Calculated properties

Within PBEsol on r2SCAN+rVV10 geometries, a wurtzite Al0.67Sc0.33N(0001) thin-film capacitor with its top and bottom Pt(111) electrodes shorted together (8 cation planes thick, ordered alloy with zigzag chains of the rarer cation, fcc Pt strained to fit the film, abrupt single-domain model, with 1/3 N removed and 1/3 O added for each outermost cation at its top interface, polarized toward the top interface) (remark: not checked against measurements) is found to have an out-of-plane electric field in the film (negative when opposite to the polarization) of -1.6 MV/cm. Within PBEsol on r2SCAN+rVV10 geometries, a shorted capacitor of tetragonal (P4mm) BaTiO3 (001) between SrO-ended SrRuO3(001) electrodes (17 cation planes thick, ending in TiO2, cubic perovskite SrRuO3 strained to fit the film, abrupt single-domain model, with Al in place of all the outermost cations at its top interface, polarized toward the top interface) (remark: not checked against measurements; sensitive to spin) is found to have an out-of-plane electric field in the film (negative when opposite to the polarization) of -0.1 MV/cm.